- aqueous oxidation of the Si-B bond of SiH2(OH)-BH3⁻ (a cluster model of boron-doped silicon) by H2O2, one-step oxidation, [etchant] = 1 M, 3 extra explicit H2O: B3LYP-D4/C-PCM (remark: this method missed its lab check; B3LYP-D4 and ωB97M-V disagree, so the saddle may be misplaced) Gibbs energy rise at 25 °C (between the two points that set ωB97M-V's barrier) 111.4 kJ/mol
- breaking of the Hf-O bond in a cluster model of HfO2, Hf(OH)3-OHf(OH)3, on reaction with F⁻ in the aqueous phase, 1 further explicit water, etchant at 1 mol/L, a path on which the metal first binds the new group: B3LYP-D4/C-PCM (remark: this method missed its lab check; the metal has fewer neighbors than in many solids, so may react far more easily than its film; the metal may hold too few waters; with so few waters the separated reactants lie too high, so the etchant seems too reactive; ωB97M-V's barriers on metals are below measured ones; forms with a further bridge, which can be much lower, were left out) Gibbs energy rise at 25 °C (between the two points that set ωB97M-V's barrier) 61.3 kJ/mol
- the aqueous cleavage of the Si-Si bond of Si(SiH3)(PH2)(OH)-SiH3 (a cluster model of silicon with phosphorus) by HF2⁻, 3 further explicit waters, etchant at 1 mol/L, associative path: B3LYP-D4/C-PCM (remark: this method missed its lab check) Gibbs energy rise at 25 °C (between the two points that set ωB97M-V's barrier) 97.1 kJ/mol
- the aqueous oxidation of the Si-Si bond of SiH-Si across the dimer of a nine-atom cage cut from Si(100) and capped with H (a cluster model of silicon) by peracetic acid, 3 further explicit waters, etchant at 1 mol/L, one-step oxidation: B3LYP-D4/C-PCM (remark: this method missed its lab check) Gibbs energy rise at 25 °C (between the two points that set ωB97M-V's barrier) 108.0 kJ/mol
- oxidation of the Si-Si linkage in Si(SiH3)2(OH)-SiH3 (a molecular model of silicon) in aqueous media with Br2 as the oxidant, one-step oxidation, [etchant] = 1 M, 3 extra explicit H2O: B3LYP-D4/C-PCM (remark: this method missed its lab check) Gibbs energy rise at 25 °C (between the two points that set ωB97M-V's barrier) 57.1 kJ/mol
- H3O⁺-assisted hydrolysis of Si(OH)2F–OSiH3 (a cluster mimicking SiO2) at the Si–O bond in water, extra explicit waters: 3, etchant: 1 M, mechanism: associative: B3LYP-D4/C-PCM (remark: this method missed its lab check; probably too high, as the hydronium must stay beside the bond) Gibbs energy rise at 25 °C (between the two points that set ωB97M-V's barrier) 88.3 kJ/mol
- the aqueous cleavage of the Si-N bond of Si(OH)3-NHBH2 (a cluster model of SiBN) by HF with H3O⁺, 3 further explicit waters, etchant at 1 mol/L, its parts already together, associative path: B3LYP-D4/C-PCM (remark: this method missed its lab check; ωB97M-V's Si-N barriers are far below those from measured etch rates) Gibbs energy rise at 25 °C (between the two points that set ωB97M-V's barrier) 66.8 kJ/mol
- oxidation of the Si-Si linkage in Si(OH)3-SiH3 (a molecular model of silicon) in aqueous media with H2O2 as the oxidant, oxidation via a stepwise pathway, no additional explicit solvent water, etchant at 1 M: B3LYP-D4/C-PCM (remark: this method missed its lab check) Gibbs energy rise at 25 °C (between the two points that set ωB97M-V's barrier) 124.1 kJ/mol
- aq. H2O2 oxidation of Ge(SiH3)F2-SiH3 (Ge-Si bond, SiGe cluster model), 3 more waters included explicitly, 1 mol dm⁻³ etchant, oxidation proceeds stepwise: B3LYP-D4/C-PCM (remark: this method missed its lab check; ωB97M-V's barriers for Ge and SiGe are far above those from measured etch rates) Gibbs energy rise at 25 °C (between the two points that set ωB97M-V's barrier) 52.7 kJ/mol
- hydrolysis of the Hf–O bond in the HfO2 cluster model Hf(OH)2F-OHf(OH)3 by H2O in aqueous solution, extra explicit H2O: 3, medium: pure water, reaction: hydrolysis: B3LYP-D4/C-PCM (remark: this method missed its lab check; the metal has fewer neighbors than in many solids, so may react far more easily than its film; the metal may hold too few waters; ωB97M-V's barriers on metals are below measured ones; forms with a further bridge, which can be much lower, were left out) Gibbs energy rise at 25 °C (between the two points that set ωB97M-V's barrier) 50.9 kJ/mol
- the aqueous cleavage of the Si-O bond of Si(CH3)(OH)2-OSiH3 (a cluster model of a low-k organosilicate) by HF with H3PO4, 3 further explicit waters, etchant at 1 mol/L, its parts already together, associative path: B3LYP-D4/C-PCM (remark: this method missed its lab check) Gibbs energy rise at 25 °C (between the two points that set ωB97M-V's barrier) 65.1 kJ/mol
- breaking of the Ti-O bond in a cluster model of TiO2, Ti(OH)2F-OTi(OH)3, on reaction with OH⁻ in the aqueous phase, explicit solvation by 3 extra waters, 1 molar etchant, hydrolytic mechanism: B3LYP-D4/C-PCM (remark: this method missed its lab check; the metal has fewer neighbors than in many solids, so may react far more easily than its film; the metal may hold too few waters; ωB97M-V's barriers on metals are below measured ones; forms with a further bridge, which can be much lower, were left out) Gibbs energy rise at 25 °C (between the two points that set ωB97M-V's barrier) 50.2 kJ/mol
- the aqueous cleavage of the Si-O bond of Si(OSiH3)2(NH2)-OSiH3 (a cluster model of silicon oxynitride) by H3PO4, 3 further explicit waters, etchant at 1 mol/L, associative path: B3LYP-D4/C-PCM (remark: this method missed its lab check; probably overstates the barrier, as another protonated group would leave first) Gibbs energy rise at 25 °C (between the two points that set ωB97M-V's barrier) 58.8 kJ/mol
- hydrolysis of the Ge–Si bond in the SiGe cluster model Ge(SiH3)2(OH)-SiH3 by H2O in aqueous solution, direct mechanism in pure water, no adduct, 3 extra explicit H2O: B3LYP-D4/C-PCM (remark: this method missed its lab check; ωB97M-V's barriers for Ge and SiGe are far above those from measured etch rates) Gibbs energy rise at 25 °C (between the two points that set ωB97M-V's barrier) 170.9 kJ/mol
- aqueous cleavage of the Hf-O bond of Hf(OH)3-OZr(OH)3 (a cluster model of doped or mixed HfO2) by H3PO4, 1 M etchant, 3 more waters treated explicitly, bond from the metal to the incoming group forms first: B3LYP-D4/C-PCM (remark: this method missed its lab check; rough, as its top isn't a saddle; B3LYP-D4 and ωB97M-V disagree, so the saddle may be misplaced; the metal has fewer neighbors than in many solids, so may react far more easily than its film; the metal may hold too few waters; ωB97M-V's barriers on metals are below measured ones; forms with a further bridge, which can be much lower, were left out) Gibbs energy rise at 25 °C (between the two points that set ωB97M-V's barrier) 60.1 kJ/mol
- cleavage of the In–As bond by HCl in water for the In(OH)2(H2O)-AsH2 cluster model of InAs, route starting with metal binding of the new group, in 1 M pre-associated etchant with 3 extra explicit solvent waters: B3LYP-D4/C-PCM (remark: this method missed its lab check; the metal has fewer neighbors than in many solids, so may react far more easily than its film; the metal may hold too few waters; ωB97M-V's barriers on metals are below measured ones) Gibbs energy rise at 25 °C (between the two points that set ωB97M-V's barrier) 99.1 kJ/mol
- splitting of the silicon–oxygen bond of SiF3-OGe(OH)3, a cluster mimicking the oxide formed from SiGe, by a water molecule in aqueous solution, pure water, 3 explicit water molecules added, via the associative pathway: B3LYP-D4/C-PCM (remark: this method missed its lab check) Gibbs energy rise at 25 °C (between the two points that set ωB97M-V's barrier) 20.0 kJ/mol
- aqueous oxidation of the Si-Si bond of SiH(SiH3)2-SiH3 (a cluster model of silicon) by H2O2 with F⁻, stepwise oxidation by 1 molar preassociated etchant with 3 added explicit waters: B3LYP-D4/C-PCM (remark: this method missed its lab check) Gibbs energy rise at 25 °C (between the two points that set ωB97M-V's barrier) 105.4 kJ/mol
- aqueous-phase reaction of HCl with SiH2(SiH3)-SiH3 (Si cluster model) that breaks the Si-Si bond, with 3 extra waters treated explicitly, 1 mol L⁻¹ preassembled etchant, direct pathway involving no adduct: B3LYP-D4/C-PCM (remark: this method missed its lab check) Gibbs energy rise at 25 °C (between the two points that set ωB97M-V's barrier) 140.8 kJ/mol
- the aqueous cleavage of the Ga-O bond of Ga(OH)2(H2O)-OGa(OH)2(H2O) (a cluster model of Ga2O3) by OH⁻, 3 further explicit waters, etchant at 1 mol/L, hydrolysis: B3LYP-D4/C-PCM (remark: this method missed its lab check; the metal has fewer neighbors than in many solids, so may react far more easily than its film; the metal may hold too few waters; ωB97M-V's barriers on metals are below measured ones; forms with a further bridge, which can be much lower, were left out) Gibbs energy rise at 25 °C (between the two points that set ωB97M-V's barrier) 31.6 kJ/mol
- aqueous-phase reaction of HF with SiHF2-SiH3 (Si cluster model) that breaks the Si-Si bond, extra explicit waters: 3, etchant: 1 M, mechanism: associative: B3LYP-D4/C-PCM (remark: this method missed its lab check) Gibbs energy rise at 25 °C (between the two points that set ωB97M-V's barrier) 100.0 kJ/mol
- aqueous reaction Ga(OH)2(H2O)-OSi(OH)3 + F⁻ (Ga–O cleavage, Ga silicate cluster model), 1 M etchant, 3 more waters treated explicitly, bond from the metal to the incoming group forms first: B3LYP-D4/C-PCM (remark: this method missed its lab check; the metal has fewer neighbors than in many solids, so may react far more easily than its film; the metal may hold too few waters; ωB97M-V's barriers on metals are below measured ones; forms with a further bridge, which can be much lower, were left out) Gibbs energy rise at 25 °C (between the two points that set ωB97M-V's barrier) 53.4 kJ/mol
- aqueous cleavage of the B-N bond of B(OH)2-NHBH2 (a cluster model of boron nitride) by F⁻, extra explicit waters: 3, etchant: 1 M, mechanism: associative: B3LYP-D4/C-PCM (remark: this method missed its lab check) Gibbs energy rise at 25 °C (between the two points that set ωB97M-V's barrier) 122.0 kJ/mol
- cleavage of the Si–O bond by NH3 in water for the Si(OH)2F-OSi(OH)3 cluster model of SiO2, extra explicit waters: 3, etchant: 1 M, mechanism: associative: B3LYP-D4/C-PCM (remark: this method missed its lab check) Gibbs energy rise at 25 °C (between the two points that set ωB97M-V's barrier) 90.2 kJ/mol
- the aqueous cleavage of the Si-Ge bond of SiH2(GeH3)-GeH3 (a cluster model of SiGe) by water (helped by F⁻), 3 further explicit waters, etchant at 1 mol/L, direct path with no adduct: B3LYP-D4/C-PCM (remark: this method missed its lab check; ωB97M-V's barriers for Ge and SiGe are far above those from measured etch rates) Gibbs energy rise at 25 °C (between the two points that set ωB97M-V's barrier) 88.6 kJ/mol
- Si-N cleavage reaction in silicon nitride wet etching by aqueous H2PO4⁻ (model cluster Si(NH2)3-NHSiH3), extra explicit waters: 3, etchant: 1 M, mechanism: associative: B3LYP-D4/C-PCM (remark: this method missed its lab check; probably overstates the barrier, as another protonated group would leave first; ωB97M-V's Si-N barriers are far below those from measured etch rates) Gibbs energy rise at 25 °C (between the two points that set ωB97M-V's barrier) 37.6 kJ/mol
- the aqueous oxidation of the Si-Ge bond of Si(GeH3)2F-GeH3 (a cluster model of SiGe) by peracetic acid, 3 further explicit waters, etchant at 1 mol/L, multistep oxidation: B3LYP-D4/C-PCM (remark: this method missed its lab check; ωB97M-V's barriers for Ge and SiGe are far above those from measured etch rates) Gibbs energy rise at 25 °C (between the two points that set ωB97M-V's barrier) 66.5 kJ/mol
- the aqueous cleavage of the Si-O bond of Si(OH)3-OAs(OH)2 (a cluster model of arsenic-doped oxide) by H3PO4, 3 further explicit waters, etchant at 1 mol/L, associative path: B3LYP-D4/C-PCM (remark: this method missed its lab check) Gibbs energy rise at 25 °C (between the two points that set ωB97M-V's barrier) 55.0 kJ/mol
- Si-N cleavage reaction in silicon nitride wet etching by aqueous HF2⁻ (model cluster Si(NH2)F2-N(SiH3)2), extra explicit waters: 3, etchant: 1 M, mechanism: associative: B3LYP-D4/C-PCM (remark: this method missed its lab check; probably overstates the barrier, as another protonated group would leave first; ωB97M-V's Si-N barriers are far below those from measured etch rates) Gibbs energy rise at 25 °C (between the two points that set ωB97M-V's barrier) 50.2 kJ/mol
- aqueous Si–H oxidation of SiH2F-H with HO2⁻ as the oxidizing agent, 3 more waters included explicitly, 1 mol dm⁻³ etchant, oxidation proceeds stepwise: B3LYP-D4/C-PCM (remark: this method missed its lab check) Gibbs energy rise at 25 °C (between the two points that set ωB97M-V's barrier) 54.2 kJ/mol
- aqueous cleavage of the Si-O bond of Si(OH)3-OH by acetic acid, extra explicit waters: 3, etchant: 1 M, mechanism: associative: B3LYP-D4/C-PCM (remark: this method missed its lab check) Gibbs energy rise at 25 °C (between the two points that set ωB97M-V's barrier) 67.5 kJ/mol
- combined attack of HF and H3O⁺ on a TiF3-OTi(OH)3 cluster representing TiO2 with Ti–O bond rupture in aqueous medium, route starting with metal binding of the new group, in 1 M pre-associated etchant with 3 extra explicit solvent waters: B3LYP-D4/C-PCM (remark: this method missed its lab check; the metal has fewer neighbors than in many solids, so may react far more easily than its film; the metal may hold too few waters; ωB97M-V's barriers on metals are below measured ones; forms with a further bridge, which can be much lower, were left out) Gibbs energy rise at 25 °C (between the two points that set ωB97M-V's barrier) 36.0 kJ/mol